Computed values

Task: estimate the PET-OMAD-S+D3(BJ) (machine-learned potential) result for orthorhombic Na₂InGaH₄ in Amm2, no. 38.
Answer: bulk modulus 22 GPa